Computed values

TaMoC2 [P-3m1] was studied in PET-OMAD-S (machine-learned potential), where its mean atomic volume equals 11 Å³ per atom.
Within r²SCAN+D3(BJ), 2H-SnS2 [P-3m1] (-1.5% biaxial strain in the (0001) plane) is found to have a mean atomic volume of 22 Å³ per atom.